Ag1 Li2 P1 S4 [I-42m] was studied in GGA-PBEsol, where its elastic tensor component C13 equals 34.70 GPa, its elastic tensor component C33 equals 47.33 GPa, its elastic tensor component C44 equals 14.81 GPa, its Poisson's ratio (Voigt–Reuss–Hill average) equals 0.350, its speed of sound (longitudinal, polycrystalline) equals 4.541 km s⁻¹ and its transverse sound velocity v_t of the polycrystalline aggregate equals 2.180 km s⁻¹.
Within GGA-PBEsol, Au1 Cu1 In4 [P4/mmm] is found to have a mean density of states in a window of roughly ±0.4 eV centred on E_F of 0.311 states/eV per atom and a highest Γ-point phonon frequency of the simulation cell of 169.6 cm-1.
Pt1 S3 Se3 Sn2 [P3m1] was studied in rVV10, where its cell volume per atom equals 23.5 Å3/atom.
Within SG4, MoWV8 [P-1] is found to have a mean density of states in a window of roughly ±0.4 eV centred on E_F of 1.349 states/eV per atom.
La1 Rh2 Zn4 [I4/mmm] was studied in MACE-MPA-0 (machine-learned potential) (remark: without LO-TO splitting), where its highest phonon wavenumber at q = 0 (without LO–TO splitting) equals 232 cm-1.
Cu1 Ru1 Y1 [Imma] (-1% equibiaxial strain in (001)) was studied in GGA-PBEsol, where its cell volume per atom equals 16.4 Å3/atom.
Within r²SCAN, C3 Lu2 N6 [R-3c] (uniaxial [1-100] strain of -0.8%) is found to have a static dielectric constant ε_0 of 8.4.
Within r2SCAN0, Co1 Cs2 Pd2 S4 [Fmmm] is found to have a largest local magnetic moment (spin contribution) of 1.127 μB.
Au2 Ga1 Sn1 Sr1 [I-4m2] was studied in r2SCAN+SOC, where its formation energy per atom equals -0.58 eV atom⁻¹.
Ba3 La4 O9 [R-3] was studied in r²SCAN, where its formation energy per atom equals -3.27 eV atom⁻¹.
Se4 Tl2 Zn1 [I-42m] was studied in LDA, where its modulus of rigidity (Hill average) equals 16.99 GPa, its modulus of elasticity (Hill average) equals 43.96 GPa, its elastic tensor component C11 equals 47.78 GPa, its elastic tensor component C12 equals 27.72 GPa, its elastic tensor component C13 equals 29.62 GPa and its elastic tensor component C33 equals 50.47 GPa.
In5P4As [R3m] was studied in LDA, where its formation energy per atom equals -0.21 eV atom⁻¹.
Within HSE06, VNb2W3 [P4/mmm] is found to have a formation energy per atom of -0.02 eV atom⁻¹.
Ir1 P1 Zr1 [F-43m] was studied in r²SCAN, where its average electron effective mass equals 0.19 mₑ.
Ni1 Pd1 Sc2 [P4/mmm] was studied in GGA-PBEsol, where its mean magnitude of the group velocity on the Fermi surface equals 5.702 10⁵ m/s.
Ag1 Cd2 In1 S4 [I-42m] (at p = 6 GPa) was studied in r²SCAN, where its computed smallest valence-to-conduction band gap at the same k-point equals 1.249 eV.
Hg1 Mg2 Te5 Zn2 [R3m] was studied in GGA-PBEsol, where its elastic tensor component C13 equals 27.74 GPa, its elastic tensor component C33 equals 74.68 GPa, its elastic tensor component C44 equals 12.26 GPa, its Poisson's ratio (Voigt–Reuss–Hill average) equals 0.337, its speed of sound (longitudinal, polycrystalline) equals 3.391 km s⁻¹ and its transverse sound velocity v_t of the polycrystalline aggregate equals 1.680 km s⁻¹.
Y2Sc2Se3S [Pm] (-3% biaxial strain in the (001) plane) was studied in HSE06, where its computed bandgap energy equals 0.00 eV.
Within HSE12s, Al2 Rh1 Ru1 [P4/mmm] is found to have a computed bandgap energy of 0.00 eV.
Y2O2S (yttrium oxysulfide) [C2/c] was studied in r²SCAN, where its formation energy per atom equals -3.45 eV atom⁻¹.
Ba1 Hf1 O8 V2 [P-3m1] was studied in PET-OMat-S (machine-learned potential) (remark: without LO-TO splitting), where its highest phonon wavenumber at q = 0 (without LO–TO splitting) equals 951 cm-1.
Cd1 Mg1 Se4 Zn2 [I-42m] was studied in HSE06, where its computed bandgap energy equals 2.39 eV.
Ba1 Sn2 Te4 Tl2 [C2/m] (uniaxial [010] strain of +1.5%) was studied in MACE-MPA-0 (machine-learned potential), where its cell volume per atom equals 38.5 Å3/atom.
Au1 H2 Li1 [R-3m] was studied in MACE-MPA-0 (machine-learned potential), where its elastic tensor component C44 equals 20.38 GPa, its Poisson's ratio (Voigt–Reuss–Hill average) equals 0.248, its speed of sound (longitudinal, polycrystalline) equals 2.607 km s⁻¹, its transverse sound velocity v_t of the polycrystalline aggregate equals 1.509 km s⁻¹ and its Debye characteristic temperature from elastic data equals 222.9 K.
Within DD-PBE0, Li1 Na1 Ra1 Se4 Sn1 [I-4] (uniaxial [001] strain of +2.4%) is found to have a computed bandgap energy of 3.25 eV.
Within PET-OMat-S (machine-learned potential), Gd4 P3 Sb1 [Cmmm] is found to have a formation energy per atom of -1.46 eV atom⁻¹.
Within HSE06, In1 Li1 Nb1 Rh1 [F-43m] is found to have a computed smallest valence-to-conduction band gap at the same k-point of 1.469 eV and a hole effective mass m_h* harmonically averaged over directions of 0.325 mₑ.
Within DD-RSH-CAM, Mg1 N1 O1 Y1 [Pmc2_1] is found to have a computed bandgap energy of 3.21 eV.
Within GGA-PBEsol, C7 Mo3 Si4 [R3m] is found to have a formation energy per atom of 0.15 eV atom⁻¹.
O4 P1 V1 [I4_1/amd] was studied in PBEsol+DMFT, where its largest local d moment surviving at long times in the paramagnet equals 1.937 μB and its largest instantaneous d-shell magnetic moment equals 2.100 μB.
Co2 Fe1 Rh1 [I-4m2] (at p = 4 GPa) was studied in WC, where its magnetic moment equals 1.60 μB per atom.
Within GGA-PBEsol, CdZnHg2STe3 [Amm2] is found to have a bulk modulus B of 48 GPa.